Calculated properties

Crystal & Space group & Case & Method & Remark & Result \\
\hline
Bi2AlFeO6 & R3 & -3% uniaxial strain along [0001] & HSEsol & not the ground state & maximum spin magnetic moment on a single atom 4.183 μB \\
NaBa2Ni3O6 & Fmmm & - & DFT (r2SCAN) & - & maximum spin magnetic moment on a single atom 0.520 μB \\
MnAlO3 & P-1 & +2.4% biaxial strain in (001), no Poisson relaxation & DFT-PBE & - & maximum spin magnetic moment on a single atom 3.576 μB; E(ε) − E(0) 14.06 meV atom⁻¹; ⟨σ_∥⟩ (tension positive) 9.685 GPa \\
CoZnTe2 & P-4m2 & - & DFT (r2SCAN) & - & maximum spin magnetic moment on a single atom 2.077 μB \\
Cu2CoMn3O8 & P2/c & - & PBE+U & - & maximum spin magnetic moment on a single atom 3.920 μB \\
MnHgF4 & I4/mcm & - & DFT (r2SCAN) & - & maximum spin magnetic moment on a single atom 4.640 μB \\
KBiVO4 & R-3 & - & PBE+U & - & maximum spin magnetic moment on a single atom 1.030 μB \\
GdMnSb3 & Pbcm & - & PBE+U & - & maximum spin magnetic moment on a single atom 6.910 μB \\
HfV3O8 & Pm & - & LDA+U & - & maximum spin magnetic moment on a single atom 1.092 μB \\
NaYMnO4 & Pbcm & - & PBE+U & - & maximum spin magnetic moment on a single atom 2.980 μB \\
Fe3NiO4 & Pmmm & -1% equibiaxial strain in (001) & DFT (LDA) & - & maximum spin magnetic moment on a single atom 3.635 μB \\
BaCaCr2O6 & P4/mmm & -1% biaxial strain in the (001) plane & DFT-PBEsol & not the ground state; doubtful & maximum spin magnetic moment on a single atom 1.743 μB; E(ε) − E(0) 0.949 meV atom⁻¹ \\